Crystal	Symmetry	System	Method	Calculated minimum direct band gap [eV]
trigonal Zn2MgSSe2	P3m1	(11-20) slab, 8.0 Å thick film	hybrid DFT (HSE06)	3.300
monoclinic TlCl2Br	Cm	-	HSE06+D3	3.017